(11-20)-oriented BaCaIrGa surface [R3m, rhombohedral], 8.6 Å slab / SOGGA (remark: doubtful: it includes the strain energy of another functional's geometry) / surface energy per unit area 0.71 J/m²
(1 0 1)-oriented Pt2Ni3 surface [I4/mmm, tetragonal], 10.6 Å slab / HSE06 (remark: doubtful: it includes the strain energy of another functional's geometry) / surface energy per unit area 1.82 J/m²
(1 0 0)-oriented Nb6NiCu surface [I4/mmm, tetragonal], 4.6 Å slab / SevenNet-l3i5 (machine-learned potential) / surface energy per unit area 1.62 J/m²
(10-10)-oriented UIrSn surface [P-62m, hexagonal], 18.9 Å slab / LDA (remark: doubtful: it includes the strain energy of another functional's geometry) / surface energy per unit area 1.68 J/m²
(1 0 0)-oriented BaPdCuSb2 surface [P4/nmm, tetragonal], 4.7 Å slab / HSE06 (remark: doubtful: it includes the strain energy of another functional's geometry) / surface energy per unit area 0.63 J/m²
(1 0 0)-oriented LaRhSi2 surface [P2_1/m, monoclinic], 8.8 Å slab / optB88-vdW (remark: doubtful: it includes the strain energy of another functional's geometry) / surface energy per unit area 1.34 J/m²
Ga4AlSb5 [I-4], (100) surface, 4.8 Å film / PET-OMAD-S (machine-learned potential) / surface energy per unit area 0.77 J/m²
(1 1 0)-oriented Y3ScAg2 surface [P4/mmm, tetragonal], 5.0 Å slab / PBEsol / surface energy per unit area 1.04 J/m²
Pd7Al3 [C2/m], (110) surface, 11.6 Å film / MACE-MPA-0 (machine-learned potential) / surface energy per unit area 1.62 J/m²
(0 0 1)-oriented Cr2Rh3 surface [I4/mmm, tetragonal], 9.1 Å slab / HISS (remark: doubtful: it includes the strain energy of another functional's geometry) / surface energy per unit area 1.92 J/m²
MgHf4Zn [P4/mmm], (110) surface, 8.9 Å film / HSEsol (remark: doubtful: it includes the strain energy of another functional's geometry) / surface energy per unit area 1.98 J/m²
(1 1 0)-oriented HfZr4C5 surface [I4/mmm, tetragonal], 7.0 Å slab / PBEsol / surface energy per unit area 1.88 J/m²
(0 1 0)-oriented NaAlSe2 surface [C2/c, monoclinic], 13.2 Å slab / MS1 (remark: doubtful: it includes the strain energy of another functional's geometry) / surface energy per unit area 0.12 J/m²
(0001)-oriented Ni2ZnAl2 surface [P-3m1, trigonal], 4.9 Å slab / HSE06 (remark: doubtful: it includes the strain energy of another functional's geometry) / surface energy per unit area 1.72 J/m²
VNiGe [P21/m], (100) surface, 10.9 Å film / N12 (remark: doubtful: it includes the strain energy of another functional's geometry) / surface energy per unit area 2.00 J/m²
Ti2CSb [P63/mmc], (10-10) surface, 13.9 Å film / r2SCAN+SOC (remark: doubtful: it includes the strain energy of another functional's geometry) / surface energy per unit area 2.15 J/m²